Computed values

According to DFT-r2SCAN, PdSb3Zr2 (P-4m2, #115) ((001)-plane biaxial strain: -1.5%) has an ε⊥ (normal to the (001) plane) of 1.370 %.
At the DFT-r2SCAN level, GaHgIrRh (F-43m, #216) shows a lowest Γ-point phonon frequency excluding acoustic modes (imaginary reported as negative) of 121.0 cm^-1.
At the DFT-HSE06 level, KHS (potassium hydrogen sulfide) (P2_1/m, #11) ((001)-plane biaxial strain: +1.2%) shows a theoretical lowest direct band-gap energy E_dir of 4.330 eV.
According to LAK, MoW4Zr (F-43m, #216) has an atomic volume of 18.0 Å3/atom.